Computed values

When ZrTa₂Co₉ in R3̄m is calculated with r2SCAN, the average Bader charge of Zr is 1.65 e, the average Bader charge of Ta is 0.97 e and the average Bader charge of Co is -0.40 e.

When SrGaUO₅ in C2/c is calculated with r2SCAN+U, the average Bader charge of Sr is 1.66 e, the average Bader charge of Ga is 1.92 e, the average Bader charge of U is 2.86 e and the average Bader charge of O is -1.29 e.